Computed values

HSE06 gives a near-interface arsenic vacancy in the HfO₂/In-terminated InAs(001) stack (at 8.1 Å into InAs off interface 1, the cation-terminated InAs (001) upper face bordering HfO₂, with bonds to 4 In) (remark: one site in one model; one charge is only metastable; this method missed its lab check; includes rebonding) a position of the vertical 0 → -1 level above the top of the valence band of InAs of 0.91 eV, an ionic relaxation energy in charge state -1 after a vertical transition from charge state 0 of 0.34 eV, a position of the vertical -1 → 0 level above the top of the valence band of InAs of 0.04 eV, an ionic relaxation energy in charge state 0 after a vertical transition from charge state -1 of 0.53 eV and a mass-weighted displacement ΔQ between charge states 0 and -1 of 18.0 amu^½ Å.